DFT results

- CoAg3Cu2 (P3m1): LDA density of states within about 0.2 eV of the Fermi energy 1.005 states/eV per atom, largest local magnetic moment (spin contribution) 0.000 μ_B